Calculated properties

We ran DFT (r2SCAN) on Pd2SnSb (space group P-6m2) and found that its electronic density of states N(EF) with SO coupling is 0.36 per eV per atom.
When CsKCl2F2 (space group I4mm) is calculated with DFT (r2SCAN), the energy above the convex hull is 23 meV per atom, the cohesive energy per atom is 2.97 eV per atom and the density ρ is 3.02 g/cm3.
When CrCo2B4 (space group Immm) is calculated with DFT (r2SCAN), the total magnetic moment per atom is 0.00 Bohr magnetons per atom.
When Ni3PtCu (space group C2/m) is calculated with DFT (r2SCAN), the calculated Eg is 0.00 eV.